Calculated properties

NbMo2Se6 (Cm) was studied in DFT (r2SCAN) (remark: doubtful: it includes the strain energy of another functional's geometry), where its formation energy equals -0.82 eV per atom.

Pd2CoNiSb8 (P-1) was studied in DFT (r2SCAN), where its formation energy equals -0.21 eV per atom.

CrRh4 (I4/m) was studied in SevenNet-l3i5 (machine-learned potential), where its formation energy equals -0.09 eV per atom.

Within PET-OMAD-S (machine-learned potential), In2Au2Sn (P21/m) is found to have a formation energy of -0.18 eV per atom.

Within DFT (r2SCAN), BaTiO3 (C2/c) is found to have a formation energy of -3.30 eV per atom. Experiment gives BaTiO3 (P4mm) a formation enthalpy of -1659.8 kJ/mol (298 K).

Cs2KIrF6 (Fm-3m) was studied in BLYP, where its formation energy equals -2.58 eV per atom.

Within DFT (PBEsol), Rb2CuAuI4Br2 (Fmmm) is found to have a formation energy of -0.89 eV per atom.

ordered TiIrSi0.5Ge0.5 (Pmn21) was studied in DFT (PBEsol), where its formation energy equals -0.90 eV per atom.

Within optPBE-vdW, YNi2Al2 (I4/mmm) (remark: doubtful: it includes the strain energy of another functional's geometry) is found to have a formation energy of -0.62 eV per atom.

Within MACE-MPA-0 (machine-learned potential), ordered Rb1.5KLi0.5Bi (R-3m) is found to have a formation energy of -0.37 eV per atom.

Within vdW-DF3-opt2, Ta5Rh4Pd (P4/mmm) (remark: doubtful: it includes the strain energy of another functional's geometry) is found to have a formation energy of -0.45 eV per atom.

Pd5O8 (F-43m) was studied in MACE-MPA-0 (machine-learned potential), where its formation energy equals -0.43 eV per atom.